With HSE06 hybrid DFT, we obtain for CuCdAlS₃ (space group Cm) (biaxial ε_∥ = -1%, (001) plane) a maximum distance from Cd to its first-shell neighbors of 2.582 Å and an out-of-plane strain ε_⊥ for the (001) orientation of 1.079 %.
Calculations on MgCd₄S₂Se₃ (space group Imm2) (biaxial ε_∥ = +1.5%, (001) plane) with r2SCAN meta-GGA yield a maximum distance from Cd to its first-shell neighbors of 2.653 Å and an out-of-plane strain ε_⊥ for the (001) orientation of -2.294 %.
With HSE06 hybrid DFT, we obtain for Cd3In3P3Se2S (space group Cm) (at 1.5 GPa) a maximum distance from Cd to its first-shell neighbors of 2.649 Å and a relative volume variation of -2.317 %.
Calculations on Cu₂CdSiSSe₃ (space group Cm) (+0.8% uniaxial strain parallel to [100]) with HSE06 hybrid DFT yield a maximum distance from Cd to its first-shell neighbors of 2.681 Å and an avg. transverse strain ε_T of -0.281 %.
With r2SCAN meta-GGA, we obtain for Sr4ZnCdBi4 (space group Cm) (+3.6% biaxial strain in the (001) plane) a maximum distance from Cd to its first-shell neighbors of 3.164 Å and an out-of-plane strain ε_⊥ for the (001) orientation of -4.536 %.
With r2SCAN meta-GGA, we obtain for MgCdZn₂S₄ (space group Cm) (biaxial ε_∥ = +1.6%, (001) plane) a maximum distance from Cd to its first-shell neighbors of 2.547 Å and an out-of-plane strain ε_⊥ for the (001) orientation of -1.786 %.
With r2SCAN meta-GGA, we obtain for MgCd3SeTe3 (space group Pmm2) a maximum distance from Cd to its first-shell neighbors of 2.832 Å.
With r2SCAN meta-GGA, we obtain for CdHg4Se3Te2 (space group Imm2) (+1.6% biaxial strain in the (001) plane) a maximum distance from Cd to its first-shell neighbors of 2.824 Å and an out-of-plane strain ε_⊥ for the (001) orientation of -2.473 %.
Calculations on orthorhombic Cd₂SnO₄ (biaxial ε_∥ = +2.4%, (100) plane) with HSE06 hybrid DFT yield a maximum distance from Cd to its first-shell neighbors of 2.562 Å and an out-of-plane strain ε_⊥ for the (100) orientation of -1.865 %.
Calculations on Cd4Hg2S4TeSe (space group P1) (+3% biaxial strain in the (001) plane) with r2SCAN meta-GGA yield a maximum distance from Cd to its first-shell neighbors of 2.831 Å and an out-of-plane strain ε_⊥ for the (001) orientation of -2.790 %.
Calculations on MgCd₂Zn₂S₅ (space group Imm2) (biaxial ε_∥ = +0.5%, (001) plane) with HSE06 hybrid DFT yield a maximum distance from Cd to its first-shell neighbors of 2.534 Å and an out-of-plane strain ε_⊥ for the (001) orientation of -0.652 %.